First-principles data

Within transition-state theory on r²SCAN+rVV10, TaCl5 adsorbed on amorphous SiO2 with 4.1×10¹⁴ OH/cm² (1.45 nm² cell, gas at 10 Pa) (remark: not checked against measurements; one patch of a glass that a learned potential made; the slab has a lower form) is found to have a log10 of the fractional coverage of physisorbed or chemisorbed intact molecules in equilibrium with the gas at 250 °C, not counting reactions of -2.7.